Calculated properties

According to r2SCAN+rVV10, a slab model of the monoclinic HfO$_{2}$ (001) surface (P21/c, free-standing, 6 cation layers) (1 Y_Hf and 1 H_i in a bare 2×1 cell of 53 Å², dopants in the first subsurface cation layer) (remark: not checked against measurements; includes a move of the H to the surface) has an average effective coordination number of Y of 6.5, an average Y–ligand distance in the first coordination shell of 2.245 angstrom, a mean QTAIM charge of Y of 2.24 e, a shortest yttrium–hydrogen distance of 4.22 angstrom and a mean Δ(bond vector) far from dopants of 0.01 angstrom.